Calculated properties

According to LDA, orthorhombic PtSrZn(010) surface [Pnma] (8.9 Å film) has a work function φ of 3.39 eV.
According to r2SCAN, tetragonal Mo5NbTa4(110) surface [P4/mmm] (9.0 Å film) has a work function φ of 4.62 eV.
At the LDA level, the (010) surface of Sc3In2Se6 [C2/m] (17.3 Å film) shows a work function φ of 5.10 eV.
According to r²SCAN+SOC, tetragonal MoSi6TaW(110) surface [I4mm] (9.1 Å film) has a work function φ of 4.23 eV.
At the HSE06 level, hexagonal Fe6Ge2P(10-10) surface [P-62m] (10.9 Å film) shows a work function φ of 4.55 eV.
According to EV93, cubic AlIrLiTa(110) surface [F-43m] (10.8 Å film) has a work function φ of 3.36 eV.
At the r²SCAN+SOC level, the (100) surface of ZrNi5B2 [Immm] (6.7 Å film) shows a work function φ of 4.44 eV.
At the HISS level, rhombohedral Al4Ir2RhTi(11-20) surface [R-3m] (4.3 Å film) (remark: not the ground state; doubtful) shows a work function φ of 4.58 eV.